DFT results

reaction Ir(Cp)* → Ir* + (Cp)* on Ir(111) precovered with 3.9 N per nm², 1.03 nm² cell by rev-vdW-DF2 (remark: DFT didn't follow the whole path) => TS Ir···C distance (bond cleavage) 2.30 Å, magnitude of the imaginary frequency at the transition state in the rigid-slab approximation 82 cm^-1, total net Bader charge of the adsorbed species in the TS geometry 0.25 e, ZPE correction to the forward barrier -0.10 eV